Simulation summary

Crystal  Space group  Functional  V/N [Å³/atom]
NbVN2  No. 44  r2SCAN  9.8